Simulation summary

With DFT-r2SCAN, we obtain for CaMn2B2 [I4/mmm] a density of 4.11 g/cm³, a cohesive energy of 4.37 eV/atom and a states at Fermi level of 0.365 per eV per atom. With r²SCAN+rVV10, we obtain for CuC₃NH₄I [P-1] a density of 3.30 g/cm³, an energy above competing phases of 189 meV/atom and a cohesive energy of 4.40 eV/atom. With DFT-r2SCAN, we obtain for Sb2Te2O11 [C2/c] a density of 6.50 g/cm³, an energy above competing phases of 5 meV/atom and a cohesive energy of 3.88 eV/atom. With DFT-r2SCAN, we obtain for Pd₆BeTl₂ [Fm-3m] a density of 12.27 g/cm³ and an energy above competing phases of 35 meV/atom. Calculations on Na3TiCl6 [P21/c] with DFT-PBE yield a density of 2.29 g/cm³, an energy above competing phases of 28 meV/atom and a cohesive energy of 3.46 eV/atom. Calculations on Sr₂BiI₂ [R-3m] with r²SCAN+D3 yield a density of 5.01 g/cm³, an energy above competing phases of 116 meV/atom and a states at Fermi level of 0.35 per eV per atom. Calculations on LuSi₂ (lutetium disilicide) [I4₁/amd] with DFT-PBE yield a density of 6.89 g/cm³, an energy above competing phases of 61 meV/atom, a cohesive energy of 4.91 eV/atom and a states at Fermi level of 0.41 per eV per atom. As measured, LuSi2 (phase not stated) has a density of 7.81 g/cm³ (X-ray density). Calculations on ScUO₄ [C2/c] with DFT-r2SCAN yield a density of 7.87 g/cm³ and a cohesive energy of 7.14 eV/atom. With r²SCAN+U, we obtain for MnAu₂O₄ [I4₁/a] a density of 9.96 g/cm³ and an energy above competing phases of 92 meV/atom. With DFT-r2SCAN, we obtain for Li₃InCl₆ (lithium hexachloroindate) [C2] a density of 2.63 g/cm³, an energy above competing phases of 11 meV/atom and a cohesive energy of 3.28 eV/atom. With DFT-r2SCAN, we obtain for SrGeN2 [C2/c] a density of 4.78 g/cm³, an energy above competing phases of 183 meV/atom and a cohesive energy of 4.36 eV/atom. Calculations on Ba2BiCuSe4 [Amm2] with r²SCAN+rVV10 yield a density of 6.16 g/cm³ and a cohesive energy of 4.09 eV/atom. Calculations on CsBeF₃ [Pnma] with DFT-r2SCAN yield a density of 3.61 g/cm³, an energy above competing phases of -1 meV/atom and a cohesive energy of 4.81 eV/atom. With r²SCAN+rVV10, we obtain for TcCo₃P₂ [P2₁/m] a density of 8.43 g/cm³, an energy above competing phases of 28 meV/atom, a cohesive energy of 5.27 eV/atom and a states at Fermi level of 0.11 per eV per atom. With DFT-r2SCAN, we obtain for AgB5S8 [Imm2] a density of 3.34 g/cm³, an energy above competing phases of 164 meV/atom and a cohesive energy of 4.38 eV/atom. With DFT-r2SCAN, we obtain for AlTi₄N₃ [P6₃/mmc] a density of 4.81 g/cm³, an energy above competing phases of -23 meV/atom, a cohesive energy of 6.23 eV/atom and a states at Fermi level of 0.15 per eV per atom. When it is measured, the density is 4.76 g/cm³ (theoretical density from lattice parameters). With DFT-r2SCAN, we obtain for Mn₃Ni₂PtAs₃ [I-4m2] a density of 8.24 g/cm³, an energy above competing phases of 51 meV/atom, a cohesive energy of 4.14 eV/atom and a states at Fermi level of 0.30 per eV per atom. With r²SCAN+rVV10, we obtain for Be2CrO4H [R-3m] a density of 3.74 g/cm³ and a cohesive energy of 5.62 eV/atom. Calculations on γ-trisilicon tetranitride with DFT-PBE yield a density of 3.94 g/cm³, an energy above competing phases of 143 meV/atom and a cohesive energy of 5.89 eV/atom. In the lab, it shows a density of 4 g/cm³ (γ). In the lab, Si3N4 (hexagonal) shows a cohesive energy of 5.93 eV per atom (atomization energy from thermochemical data at 298 K). Calculations on CmFe₂AsN [Cmcm] with DFT-r2SCAN yield a density of 10.11 g/cm³, an energy above competing phases of -8 meV/atom, a cohesive energy of 4.87 eV/atom and a states at Fermi level of 0.51 per eV per atom. Calculations on NaCaVF₅ [Cc] with r²SCAN+U yield a density of 3.21 g/cm³ and an energy above competing phases of 61 meV/atom. Calculations on DyCuAs₂ [P4/nmm] with DFT-PBE yield a density of 8.28 g/cm³, an energy above competing phases of -44 meV/atom and a states at Fermi level of 0.25 per eV per atom. Calculations on LaBiO₂Te [Pnma] with DFT-r2SCAN yield a density of 7.91 g/cm³, an energy above competing phases of 37 meV/atom and a cohesive energy of 4.96 eV/atom. With DFT-r2SCAN, we obtain for NaBiSnS₄ [P4₁22] a density of 4.39 g/cm³, an energy above competing phases of 23 meV/atom and a cohesive energy of 3.32 eV/atom. Calculations on Rb5K5Cd3O8 [P1] with DFT-r2SCAN yield a density of 4.15 g/cm³, an energy above competing phases of 65 meV/atom and a cohesive energy of 2.80 eV/atom. With DFT-r2SCAN, we obtain for ordered In₀.₅Ga₀.₅Te [R3m] a density of 5.28 g/cm³, an energy above competing phases of 28 meV/atom and a cohesive energy of 2.88 eV/atom. Calculations on LuYFe₃Co [R3m] with DFT-r2SCAN yield a density of 8.51 g/cm³, an energy above competing phases of 25 meV/atom, a cohesive energy of 4.63 eV/atom and a states at Fermi level of 0.27 per eV per atom. Calculations on Ti3Co2H2 [I4/mmm] with DFT-r2SCAN yield a density of 5.87 g/cm³, an energy above competing phases of 34 meV/atom, a cohesive energy of 4.46 eV/atom and a states at Fermi level of 0.48 per eV per atom. With DFT-r2SCAN, we obtain for PbHfF₇ [Pm] a density of 5.86 g/cm³, an energy above competing phases of 65 meV/atom and a cohesive energy of 4.92 eV/atom. Calculations on monoclinic caesium tin chloride with r²SCAN+rVV10 yield a density of 3.59 g/cm³, an energy above competing phases of -19 meV/atom and a cohesive energy of 3.36 eV/atom. Measurements on it find a density of 3.45 g/cm³ (monoclinic, single crystal, directly measured density). With r²SCAN+rVV10, we obtain for SrLu₂O₂F₄ [Aea2] a density of 7.29 g/cm³, an energy above competing phases of 9 meV/atom and a cohesive energy of 6.48 eV/atom. Calculations on YNi₅ [P6/mmm] with DFT-r2SCAN yield a density of 7.99 g/cm³, an energy above competing phases of -36 meV/atom, a cohesive energy of 4.86 eV/atom and a states at Fermi level of 0.72 per eV per atom. Experimentally, it has a density of 7.76 g/cm³ (CaCu5 type, X-ray density from lattice constants).